{"compound": "tetragonal UCa3N4", "space_group": "I4/mmm", "method": "HSE06", "theoretical smallest direct gap [eV]": 2.52, "theoretical band gap in the presence of spin-orbit coupling [eV]": 2.16, "calculated density [g/cm³]": 5.87, "formation energy ΔEcp relative to the most competing phases [meV/atom]": -90}
{"compound": "MnPt5In", "space_group": "P4/mmm", "method": "r2SCAN", "calculated density [g/cm³]": 16.02, "formation energy ΔEcp relative to the most competing phases [meV/atom]": 105, "crystal binding energy relative to isolated atoms [eV atom⁻¹]": 5.27, "DOS at the Fermi level [per eV per atom]": 0.65}
{"compound": "trigonal MnPbTeO6", "space_group": "P312", "method": "r²SCAN+U", "net spin moment [Bohr magnetons per atom]": 0.0}
{"compound": "Ba15Hf16SnO48", "space_group": "R3m", "system": "no spin", "method": "r²SCAN0", "ΔHf [eV atom⁻¹]": -3.6}
{"compound": "monoclinic Nb2TiTe6", "space_group": "C2/m", "method": "vdW-DF3-opt2", "V/N [Å^3/atom]": 26}
{"compound": "SrCuGa", "space_group": "P213", "system": "(111) surface", "method": "r²SCAN+rVV10", "γ_surf [J m⁻²]": 1.1}
{"compound": "ZnZr8N4", "space_group": "I4/m", "method": "r²SCAN+rVV10", "V/N [Å^3/atom]": 16}
{"compound": "orthorhombic UPb3O6", "space_group": "Pnma", "method": "r2SCAN", "theoretical energy band gap [eV]": 1.7}
{"compound": "MnCr2Se4", "space_group": "C2/m", "method": "HSE06", "theoretical energy band gap [eV]": 1.3}
{"compound": "cubic antiperovskite Sr3SbN", "method": "r2SCAN", "K0 [GPa]": 50}
{"compound": "Ba2AsS3I", "space_group": "Pnma", "system": "interstitial S", "method": "the study of a defect in DD-RSH-CAM (with r²SCAN+rVV10's lattice and size correction)", "donor level below the CBM (DD-RSH-CAM) [eV]": 3.30, "defect acceptor level above the VBM (DD-RSH-CAM) [eV]": 2.83, "DD-RSH-CAM depth of the defect's deepest level from the nearer band edge [eV]": 1.30}
{"compound": "tetragonal HfSc4N4", "space_group": "I4/m", "method": "r2SCAN", "E_surf for the lowest-energy termination of the most easily formed face [J m⁻²]": 1.40, "work function of the most stable termination of the lowest-energy surface [eV]": 2.68}
{"compound": "hexagonal Hf3Sc", "space_group": "P63/mmc", "method": "r2SCAN", "V/N [Å^3/atom]": 23}
{"compound": "hexagonal Rh6CaSi3As", "space_group": "P-6m2", "method": "r2SCAN", "calculated density [g/cm³]": 8.39, "formation energy ΔEcp relative to the most competing phases [meV/atom]": 57, "crystal binding energy relative to isolated atoms [eV atom⁻¹]": 5.55, "DOS at the Fermi level [per eV per atom]": 0.33}
{"compound": "monoclinic TiZr3Pb4O12", "space_group": "Pm", "method": "DD-r²SCANH with spin-orbit coupling", "theoretical energy band gap [eV]": 4.2}
{"compound": "GeSiSe3", "space_group": "C2/m", "method": "HSE06+D3", "theoretical smallest direct gap [eV]": 1.50, "theoretical band gap in the presence of spin-orbit coupling [eV]": 1.46, "calculated density [g/cm³]": 4.72, "formation energy ΔEcp relative to the most competing phases [meV/atom]": 54}